Simulation summary

crystal	system	theory	remark	result
reconstruction of clean monoclinic HfO2(001) in which S was then put in place of O at 2.8 per nm²	recoil ejection of S from the surface, outermost S atom with 2 S-Hf bonds to the surface, recoil along the outward surface normal, 1.06 nm² cell, 0 K	r2SCAN+rVV10 on r2SCAN geometries	not checked against measurements	rigid dissociation energy for loss of neutral S (no atoms relaxed) 8.04 eV
hydrogen-terminated silicon (110) surface (one H per topmost atom) after replacing 0.8 hydrogen atoms per square nanometer with fluorine	recoil ejection of SiF from the surface, center-of-mass impulse on SiF along the outward normal, with its Si atom 1.31 Å below the highest atom and 3 Si-Si bonds to the substrate, cell area 1.25 nm², T = 0 K	RPBE on r2SCAN geometries	the same calculation in r2SCAN missed its lab check on differences between elements' cohesive energies	E_removal (neutral SiF to infinite separation, unrelaxed) 5.82 eV